First-principles data

HSE06 gives Cd2InTaN4 (I-4) an energy of formation of -0.20 eV per atom.
r2SCAN+rVV10 predicts that Nb3O10Pa (P6mm, no. 183) has an energy of formation of -3.10 eV per atom.
r2SCAN+rVV10 predicts that HfNS (P-3m1, no. 164) has an energy of formation of -1.56 eV per atom.
r2SCAN gives B8V3 (C2/m, no. 12) an energy of formation of -0.59 eV per atom.
r2SCAN predicts that Pd5Si3 (Pbam, no. 55) has an energy of formation of -0.50 eV per atom.
r2SCAN+rVV10 gives GeLiS2 (R-3m, no. 166) an energy of formation of -0.72 eV per atom.
r2SCAN gives Ca2Ru2O7 (Fd-3m) an energy of formation of -1.97 eV per atom.
r2SCAN gives CoNi3Be5 (P3m1) an energy of formation of -0.35 eV per atom.
HSE06 predicts that ordered In0.25Ga0.75N (Pmn2_1, no. 31) has an energy of formation of -0.38 eV per atom.
r2SCAN predicts that TaNb2HO3 (P4/mmm) has an energy of formation of -1.89 eV per atom.
r2SCAN gives CuGeOs5V3 (R3m, no. 160) an energy of formation of -0.17 eV per atom.
r2SCAN gives Cu4Ga2MgNiS8 (I-4m2, no. 119) an energy of formation of -0.67 eV per atom.
HSE06 predicts that K2AsP (P212121) has an energy of formation of -0.47 eV per atom.
r2SCAN gives MnAs2 (I212121) an energy of formation of -0.15 eV per atom.
r2SCAN+rVV10 predicts that β-As2Te3 (R-3m) has an energy of formation of 0.01 eV per atom. Experimentally, As2Te3 (monoclinic, C2/m) has a formation enthalpy of -37.7 kJ/mol (298.15 K).
r2SCAN+rVV10 predicts that As2K2Na2Zn (R-3m, no. 166) has an energy of formation of -0.51 eV per atom.
r2SCAN+rVV10 gives AsCd4I2P (Pc, no. 7) an energy of formation of -0.35 eV per atom.
r2SCAN gives MgP4SSc4 (I4/mmm, no. 139) an energy of formation of -1.66 eV per atom.
r2SCAN gives B4MgTi (P6/mmm, no. 191) an energy of formation of -0.64 eV per atom.
r2SCAN gives Al2Cu8Si (C2/m, no. 12) an energy of formation of -0.14 eV per atom.
r2SCAN predicts that Cu6GeZn6 (I4/mmm, no. 139) has an energy of formation of -0.04 eV per atom.
r2SCAN+rVV10 predicts that As3Ga3Ir4Se6 (R-3, no. 148) has an energy of formation of -0.47 eV per atom.
r2SCAN predicts that Co3LiNi4Si14 (Immm, no. 71) has an energy of formation of -0.39 eV per atom.
HSE06 gives Si5C2N4 (Cm) an energy of formation of -0.77 eV per atom.